Calculated properties

gas-phase reaction Ta(OEt)5 + H2S → Ta(OEt)4(SH) + EtOH by PBE0-D3(BJ) (remark: not checked against measurements; the saddle lies below the separated products; the barrier from the reactants' complex may be much higher) -> activation enthalpy at 298 K (one step, from separated reactants) 2.0 kJ/mol, activation entropy at 298 K and 1 bar (one step, from separated reactants) -165 J/(mol K)
restructured a-Si₃N₄ with NH₂ and NH groups after adsorption of 6.9 HCl molecules per nm², surface area of 1.16 nm² per cell by r²SCAN+rVV10 (remark: a rebuilt layer, which a real surface needn't reach; one patch of a glass that a learned potential made) -> number of broken back bonds in the cell 6